crystal	symmetry	system	method	magnetic moment [μB per atom]
CrScMg$_{2}$O$_{6}$	C2/m, monoclinic	constrained to the Mg$_{2}$ScMoO$_{6}$ lattice	DFT (r2SCAN)	0.10
Bi$_{2}$MnCa$_{3}$O$_{9}$	P$\bar{3}$m1, trigonal	-	hybrid DFT (HSE06)	0.22
Co$_{3}$N$_{2}$	I4/mmm, tetragonal	-	hybrid DFT (HSE06)	0.16
PbAgEr	P$\bar{6}$2m, hexagonal	-	WC	0.83
PtUSb	P6$_{3}$/mmc, hexagonal	-	DFT-LDA	0.66
MnPdSeS3	Cm	+1.6% uniaxial strain along [010], other dimensions held	rev-vdW-DF2	0.44
Cu$_{2}$MnMgN	P4/mmm, tetragonal	-	DFT (PBEsol)	0.00
Mn$_{2}$CoFe$_{3}$	C2/m, monoclinic	ε$_{biax}$ = +1.6% in the (001) plane	hybrid DFT (HSE06)	2.91